DFT results

| Compound | Case | Theory | Remark | Atoms-in-molecules (AIM) charge on Ru in the ground state [e] | QTAIM charge of Ru in the presence of the core hole, including the hole's charge [e] | Initial-state Ru 3d5/2 CLS range over like atoms (max − min) [eV] |
|---|---|---|---|---|---|---|
| clean Ru(0001) | surface Ru atom (bonded to H and 9 Ru, and to C of the adsorbate; level with the adsorbate-free surface's top heavy atom; one of 3 alike) beside intact adsorbed (benzene)(1,3-cyclohexadiene)ruthenium, adsorbed at an areal density of 0.99/nm² | r2SCAN on r2SCAN+rVV10 geometries | partly dissociated, with a bond stretched by over 18%; at best metastable, as a reacted form is lower | 0.02 | -0.26 | 0.06 |